Calculated properties

hexagonal titanium tantalum silicide (TiTaSi2) (#187), -3.6% biaxial strain in the (010) plane, other dimensions held | GGA-PBEsol | electronic density of states near the Fermi level (within about 0.2 eV) 0.462 states/eV per atom | ⟨v_F⟩ 5.944 10⁵ m/s